formula  system  method  remark  result
wz-AlN:B,La with 8.33% B and 8.33% La as percentages of all cation sites  stress-free, single Al40B4La4N48 special quasirandom structure, lowest-barrier path found without constraints for polarization reversal in 48 formula units  PBEsol  not checked against measurements  activation barrier for ferroelectric switching 52.0 meV per formula unit
polar orthorhombic (Pca21) Hf0.5Zr0.5O2 with Ce on 12.5% of the cation sites  (111) film at -2% biaxial strain, one quasi-random Hf14Zr14Ce4O64 cell, uniform polarization reversal through the tetragonal structure  r²SCAN+rVV10  not checked against measurements  activation barrier for ferroelectric switching 40.6 meV per formula unit; ΔE between final and initial polarization states, E_final − E_initial, with dopants kept on their original sites 12.2 meV per formula unit; half the switched polarization along c 52.0 μC cm⁻²; spontaneous polarization along the film normal 31.0 μC cm⁻²
wz-AlN:Mg,Hf with 16.7% Mg and 16.7% Hf as percentages of all cation sites  (0001) film with εxx = εyy = +2% in the film plane, one Al32Mg8Hf8N48 SQS supercell, all dipoles reversed together via the layered hexagonal structure  HSE06 on r²SCAN+rVV10 geometries  not checked against measurements  activation barrier for ferroelectric switching 139.9 meV per formula unit
wurtzite AlN with Zn on 16.7% of the cation sites and Zr on 16.7% of the cation sites  (0001) film at -1% biaxial strain, one quasi-random Al32Zn8Zr8N48 cell, lowest unconstrained path found for polarization reversal in 48 formula units  r2SCAN  not checked against measurements  activation barrier for ferroelectric switching 71.7 meV per formula unit